Computed values

Compound, Symmetry, Case, Method, Remark, Result
CdZn3Se2Te2, R3m, -, DD-r2SCANH, -, calculated lowest direct bandgap 1.744 eV
intermetallic HfTa4Fe, C2/m, -, SevenNet-0 (machine-learned potential), doubtful: it relaxed to a cell whose proportions differ from the given one's by over 8%, enthalpy of formation 0.03 eV atom⁻¹
MnGeSe4, P2/m, ↑↓↑↓ spin stacking of (010) planes, r2SCAN+rVV10, -, magnetization M 0.00 μB/atom
intermetallic Hf2TaWCr8, P-4m2, -, DFT (r2SCAN), -, second-order elastic constant C33 338.0 GPa; second-order elastic constant C44 96.55 GPa; Poisson's ratio from the Hill-averaged bulk and shear moduli 0.339; vL (polycrystal) 5.602 km s⁻¹; isotropic aggregate VS 2.768 km s⁻¹; Debye temperature from elastic constants 384.7 K
intermetallic Na2Hg2CaBi2, R-3m, -, SCAN+rVV10, -, enthalpy of formation -0.43 eV atom⁻¹
B2AsSb, R3m, -, DFT (r2SCAN), -, Debye temperature from elastic constants 563.4 K
In2Al4P3As3, P3m1, -, DFT (r2SCAN), -, crystallographic density Dx 3.880 g/cm³; mean nearest-neighbour distance 2.433 Å; lattice constant a 4.039 Å; lattice parameter c 19.85 Å; average distance from the As site to its 4 nearest neighbors 2.516 Å
C12H14N4O2, P2_1/c, external pressure of 3 GPa, HSE06+D3, -, longest C–X distance (X = first-shell neighbor) 1.444 Å; relative volume variation -12.74 %
WIrNi4, F-43m, -0.5% biaxial strain in the (001) plane, DFT (r2SCAN), -, DOS within ~0.2 eV of EF 1.020 states/eV per atom; total energy per atom referenced to zero strain 0.997 meV per atom; average in-plane stress (tensile positive) -2.570 GPa
CaNbVO6 (calcium niobium vanadium oxide), Cm, applied [010]–[100] shear of +1.5%, DFT (r2SCAN), -, calculated band gap Eg 2.85 eV
FeCuSi (iron copper silicide), P6_3/mmc, -, DFT (r2SCAN), not the ground state, DOS within ~0.2 eV of EF 0.641 states/eV per atom; near-EF spin polarization -59.38 %; maximum atom-resolved spin moment 2.364 μ_B
intermetallic La2DyAg, I4/mmm, -, DFT (r2SCAN), -, calculated band gap Eg 0.00 eV
K2CaSnSe4, P2/m, -, hybrid DFT (HSE06), -, calculated band gap Eg 0.80 eV
MgZnLa2Ge2, Immm, on the lattice of MgZnLa2Sn2, r2SCAN+SOC, -, calculated band gap Eg 0.00 eV
C8H6N2O2Se4, P-1, -, rVV10, without LO-TO splitting, highest optical phonon frequency at Γ 3059 cm-1
intermetallic LaErNi4Ga2, P-6m2, -, DFT (PBEsol), -, DOS within ~0.2 eV of EF 1.315 states/eV per atom; near-EF spin polarization -54.51 %; maximum atom-resolved spin moment 2.578 μ_B